DFT results

| crystal | space group | case | functional | remark | result |
|---|---|---|---|---|---|
| β-Si3N4(0001) substrate with reactive-site densities of 6.0 NH2/nm² and 6.0 NH/nm² | - | reaction N-Hf(NMe2)3* + NH3 + NH3 → N-Hf(NH2)(NMe2)2* + HNMe2 + NH3 (co-reactant's ligand exchange; following N-H* + Hf(NMe2)4 → N-Hf(NMe2)3* + HNMe2; the grafted Hf is bonded to one NH and one NH2 of the surface), cell cross-section 1.50 nm² parallel to the surface | ωB97M-V//r2SCAN+rVV10 | not checked against measurements | co-adsorption energy of both molecules before reaction, negative if bound -1.05 eV; reaction energy after desorption of the gaseous product, relative to the separated reactants 0.23 eV; energy of reaction from isolated reactants to isolated products, at the best site identified -0.04 eV; energy change from separated reactants to products still adsorbed on the surface -0.50 eV; energy required to desorb both gaseous products 0.73 eV |
| low-density amorphous InGaZnO4 (4.75 g/cm³) | - | H atom (neighbours In at 1.86 Å (which has 4 O), In at 2.02 Å (5 O); nearest O at 2.77 and 2.82 Å) at an O vacancy holding one H (charge 0; as H on metal; the missing O was bonded to 2 In and 1 Ga; nearest metals Ga at 1.8 Å, In at 2.2 Å, In at 2.4 Å, Ga at 3.3 Å and Zn at 3.3 Å) | LAK on r2SCAN geometries | not checked against measurements; a learned potential made the glass; it may ionize in a larger cell; this form is never the stable one in HSE06 | isotropic part of the ¹H hyperfine tensor 53.1 MHz; weakest principal hyperfine coupling to the hydrogen-1 nucleus 50.3 MHz; middle eigenvalue of the ¹H hyperfine matrix (ordered by magnitude) 50.5 MHz; largest-magnitude eigenvalue of the ¹H hyperfine matrix 58.7 MHz |
| amorphous HfO2 with 6.7×10¹⁴ OH/cm² | - | HfCl4 adsorbed on a full inhibitor layer of bis(dimethylamino)dimethylsilane (bound by SiMe2(NMe2)2 + H* → SiC4H12N* + C2H7N; 1.7 per nm²), less one molecule per cell,, cell footprint 1.19 nm², gas pressure set to 10 Pa | transition-state theory on ωB97M-V//r2SCAN+rVV10 | not checked against measurements; one patch of a glass that a learned potential made; with estimated vibrations | log10 of the equilibrium fractional coverage by the intact molecule at 250 °C, ignoring reactions 0.0 |
| the gas-phase dissociative ionization e⁻ + CuH → Cu + H⁺ + 2 e⁻ | - | - | r2SCAN-D4//ωB97X-D3(BJ) | not checked against measurements | minimum energy thermochemically required for the reaction at 0 K 16.40 eV |
| glassy ZrSiO4 | - | reaction Si-O + H2O → Si-OH + H-O of one molecule with one Si-O bond, at one 1.64 Å bond picked as typical, with the attacked Si bonded to 4 O, and the leaving O to 1 Si and 2 Zr at angles of 113° and 132° to the bond, with the molecule beside it, before it reacts | r2SCAN+rVV10 | a learned potential made the glass; other bonds change too | Si(attacked)–O(leaving) distance 1.65 Å; distance of the molecule's oxygen atom from the attacked silicon atom 3.48 Å; distance between the O of the molecule and the transferred H 0.99 Å; internuclear distance r from the migrating H to the leaving-group O 4.46 Å |
| HfS2 bilayer with antiparallel layers shifting laterally from AbC AcB to AbC BaC stacking order | - | ε_xx = ε_yy = +4%, atomic planes listed from the bottom, A/B/C for anions and a/b/c for cations | r2SCAN+rVV10 | not checked against measurements | line energy of a shear domain wall in the Frenkel-Kontorova model 0.667 eV/nm; energy per unit length of a tensile strain soliton (FK model) 0.998 eV/nm; width of a tensile stacking boundary according to the Frenkel-Kontorova model 7.02 nm |
| scandium-doped bulk GaN in the graphite-like hexagonal phase (sheets held planar, 33.3% total doping on a cation basis, alternating doped and undoped sheets) | - | fully relaxed Ga32Sc16N48 supercell | DFT-PBEsol | not checked against measurements | energy difference from the wurtzite phase, E − E_wurtzite 197.9 meV per formula unit |
| Ni(CH3C(O)CHC(CH2)O) adsorbed on Ni(111) | - | - | r2SCAN+rVV10//rev-vdW-DF2 | the same calculation in rev-vdW-DF2 missed its lab check | E_f (vs. Ni(s), CH4(g), H2O(g), H2(g)) 5.52 eV |
| clean alpha-phase Al2O3(0001) substrate after BCl3 adsorption | - | molecular adsorbate, areal density 0.73 nm⁻² | r2SCAN+rVV10 | at best metastable, as a reacted form is lower in r2SCAN+rVV10; a bond of the surface opens | q_ads (Bader, net) -0.05 e; vacuum level shift upon adsorption 0.08 eV |
| SiH3(NMe2) adsorbed on fluorinated rutile TiO2(110), with 5.2 terminal F and 5.2 bridging F per nm² | - | coverage 0.87 per nm², reacted: its Si on 2 F, rearranged, and in the adsorbate 1 Si-H bond opened and 1 N-H bond formed | r2SCAN+rVV10 | not checked against measurements; electrons probably enter the slab's conduction band, so it's sensitive to the cell and method; depends on the slab's thickness; the surface is metastable, as it has a lower form; other products may be lower | reaction energy for chemisorption from the gas, with reaction at the surface (negative = exothermic) -3.39 eV |
| Ru(C2H4)Cl3 adsorbed on the (100) facet of RuAl with Al as the terminating layer | - | - | rev-vdW-DF2 | the program warned about an electronic state | total net Bader charge summed over the adsorbate atoms -2.64 e; adsorption-induced work function shift Δφ for a surface area of 1.07 nm² per adsorbate 1.15 eV; ω_max of the adsorbate (harmonic) 3087 cm-1 |
| MoN | Pnma | H in an interstitial position (H_i), another low-lying interstitial site, hydrogen adjacent to 3 molybdenum and 4 nitrogen atoms, 1.73 Å from the nearest molybdenum position in the perfect crystal | DFT-r2SCAN | - | Bader charge on H -0.18 e; hydrogen atomic volume V from Bader partitioning 2.5 Å³ |
| Zr5Sn3B | P6_3/mcm | r2SCAN-relaxed structure | PBEsol + Boltzmann transport with a constant relaxation time | the same calculation in r2SCAN missed its lab check on Hall coefficients for a constant mean free path; the mean Hall coefficient's sign depends on the scattering that is assumed; so anisotropic that a polycrystal's value can lie far from the mean | normal Hall coefficient at 295 K (low field along a, negative for n-type conduction) 2.00 ×10⁻¹⁰ m³/C; normal Hall coefficient at 295 K in a weak magnetic field parallel to c (negative for n-type conduction) -0.297 ×10⁻¹⁰ m³/C; direction-averaged initial slope dρ_H/dB of the ordinary Hall resistivity at 295 K (negative if electron-like) 1.23 ×10⁻¹⁰ m³/C |
| 4H-SiC | P6_3mc | Zn atom occupying a Si lattice site (ZnSi), 4H host, spin-1 center with charge 0 at the hexagonal silicon site, roughly Cs symmetric | PBEsol on HSE06 geometries | - | net spin magnetization summed over all C sites 1.70 electrons; net spin magnetization summed over all Si sites 0.16 electrons; net spin magnetization summed over all Zn sites 0.14 electrons |
| adsorbed Ti atom (Ti_ad) on free-standing monolayer 1T-PtSe2 | - | - | DFT-HSE06 | the same atoms are lower as another defect; such sites, shapes and spins missed their lab check | spin magnetic moment per supercell, charge state +2 0.0 Bohr magnetons; distance from Ti to the nearest Se atom, charge state q = +2 2.40 Å; perpendicular height of the Ti atom above the sheet's outermost atomic plane for q = +2 0.04 Å; q_Bader(Ti), charge state +2 1.67 e; spin magnetic moment per supercell, charge state +1 1 Bohr magnetons; distance from Ti to the nearest Se atom, charge state q = +1 2.31 Å |
| gas-phase ligand exchange Ir(acac)(CO)2 + SiH3N(CH3)2 → Ir(N(CH3)2)(CO)2 + SiH3OC(CH3)(CHC(CH3)(O)) | - | acac: acetylacetonate | transition-state theory with Eckart tunneling on ωB97M-V//ωB97X-D3(BJ) | not checked against measurements; a far lower saddle may exist | log₁₀[k_∞(100 °C)/(cm³ molec⁻¹ s⁻¹)] -27.8; log₁₀[k_∞(200 °C)/(cm³ molec⁻¹ s⁻¹)] -24.9; log₁₀[k_∞(300 °C)/(cm³ molec⁻¹ s⁻¹)] -23.3; log₁₀[k_∞(400 °C)/(cm³ molec⁻¹ s⁻¹)] -22.2 |
| non-crystalline In–Ga–Zn oxide with [In]:[Ga]:[Zn] = 1:3:6 | - | O atom (bonded to 4 Zn; 3.04 Å from the defect) at an O vacancy (charge 0; the missing O was bonded to 1 In, 2 Ga and 1 Zn; nearest metals Ga at 1.6 Å, Ga at 1.7 Å, Zn at 1.8 Å, In at 2.8 Å and Ga at 3.2 Å) | LAK on r2SCAN geometries | such values missed their lab check; a learned potential made the glass | ¹⁷O quadrupole coupling C_Q (eQV_zz/h) -1.19 MHz |
| erbium-doped wurtzite GaN (33.3% of cation sites) | - | zero external stress, random alloy modelled by one Ga32Er16N48 SQS | r2SCAN+rVV10 | not checked against measurements | thickness-mode electromechanical coupling coefficient kt² 10.7 % |
| MoSi2 | - | (3 2 -3) face, C11b structure, unreconstructed, vicinal to (110) | LDA on rescaled PBEsol geometries | not checked against measurements | workfunction 4.47 eV |
| reaction TeOBr(g) + e⁻ → TeBr⁻(g) + O(g) | - | - | CCSD(T)//ωB97X-D3(BJ) | not checked against measurements | minimum energy thermochemically required for the reaction at 0 K 1.20 eV |
| single gas-phase pair of neutral Ti atoms | - | lowest potential curve found, separated-atom asymptote set to zero | scalar-relativistic CCSD(T) | not checked against measurements | E_int at R = 0.25 Å 5776.7 eV; E_int at R = 0.3 Å 3769.0 eV; E_int at R = 0.35 Å 2534.4 eV; E_int at R = 0.4 Å 1761.8 eV; E_int at R = 0.45 Å 1269.6 eV; E_int at R = 0.5 Å 944.8 eV |
| second intermediate in the aqueous cleavage of the Si-O bond of SiF2-O in the ring SiF2O(SiH2O) (a cluster model of strained SiO2) by HF2⁻ | - | 3 further explicit waters, etchant at 1 mol/L, associative path; at this point: adduct | ωB97M-V/SMD//B3LYP-D4 | - | Wiberg bond index (WBI) for the Si-O bond to the departing group 0.37; central Si atomic charge (IAO) 1.96 e; IAO partial charge of the leaving oxygen atom -0.97 e |
| non-crystalline In–Ga–Zn oxide with [In]:[Ga]:[Zn] = 4:2:3 | - | In atom (bonded to 6 O; 2.65 Å from the defect) at an O vacancy holding one H (charge -1; as H on metal; the missing O was bonded to 1 In, 1 Ga and 1 Zn; nearest metals Ga at 1.4 Å, In at 1.8 Å, Zn at 2.2 Å, In at 3.2 Å and Zn at 3.3 Å) | HSE06 on r2SCAN geometries | such values missed their lab check, which had only other elements; a learned potential made the glass; it may ionize in a larger cell; metals trap two of the electrons, and in HSE06 such forms are almost never as stable as charge +1 | C_Q (e²qQ/h) of ¹¹⁵In -142 MHz |
| gas-phase dissociative ionization e⁻ + GaMe2(AsH3) → GaMe2 + AsH3⁺ + 2 e⁻ | - | - | PBE0-D3(BJ)//ωB97X-D3(BJ) | not checked against measurements | minimum energy thermochemically required for the reaction at 0 K 9.96 eV |
| gas-phase reaction BCl2(NiPr2) → BHCl2 + iPrN=CMe2 | - | - | CCSD(T)//PBE0-D3(BJ) | not checked against measurements | reaction enthalpy at 298 K 192.7 kJ/mol |
| tetragonal (P42/nmc) ZrO2 with Li on 6.25% of the cation sites and compensating vacancies on 4.69% of the O sites | - | stress-free, one quasi-random Zr30Li2O61 cell | r2SCAN+rVV10 | - | effective coordination number of Li 4.1; average bond length of Li 2.030 Å; effective coordination number of Zr 6.7; average bond length of Zr 2.150 Å; effective coordination number of O 3.5; average bond length of O 2.148 Å |
| the gas-phase dissociative ionization e⁻ + GeMe(NH2) → GeMe⁺ + NH2 + 2 e⁻ | - | - | r2SCAN-D4//ωB97X-D3(BJ) | not checked against measurements | minimum energy thermochemically required for the reaction at 0 K 10.77 eV |
| gas-phase reaction e + FCN → CN + F⁺ + 2e | - | parent molecule: cyanogen fluoride | r2SCAN-D4//ωB97X-D3(BJ) | - | minimum energy thermochemically required for the reaction at 0 K 22.82 eV |
| pristine tungsten (110) substrate | - | F atom (in FS; bonded to S) of reacted SF6 (split into FS (on W) and 5 × F (on W)), adsorption density 0.88 nm⁻² | r2SCAN ΔSCF on r2SCAN+rVV10 geometries | its lab check passed, but had no case like this; other products may be lower | F 1s binding energy (referenced to the Fermi level, calibrated to one measured line) 682.83 eV |
| cubic zinc-blende AlN with 8.33% of the cations substituted by Ca and 4.17% by Ta | - | zero external stress, random alloy modelled by one Al42Ca4Ta2N48 SQS | r2SCAN+rVV10 | - | effective coordination number of Al 3.9; average bond length of Al 1.899 Å; effective coordination number of Ta 4.0; average bond length of Ta 1.944 Å; effective coordination number of Ca 4.0; average bond length of Ca 2.236 Å |
| P21/c monoclinic ZrO2 with 6.25% Al and 3.12% Si cation-site substitution and 1.56% compensating O-site vacancies | - | zero external stress, random alloy modelled by one Zr29Al2SiO63 SQS | r2SCAN+rVV10 | the monoclinic phase is strongly distorted | average Born effective charge of Al 3.41 e; average Born effective charge of Zr 5.22 e; average Born effective charge of Si 3.97 e; average Born effective charge of O -2.57 e |
| aqueous conversion of [Cu(C2H3O3)(H2O)4]⁺ (octahedral, doublet, ligand bound by 1 alcohol OH and 1 carboxyl O, protonated at coordinated alcohol O) to [Cu(C2H3O3)(H2O)5]⁺ (octahedral, doublet, ligand bound by 1 carboxyl O, protonated at alcohol O) | - | balanced by liquid water; ligand, in any protonation state: glycolate | PBE0-D3(BJ)/SMD//B3LYP-D4 with no outer waters | not checked against measurements | standard Gibbs free energy change at 25 °C 0.6 kJ/mol |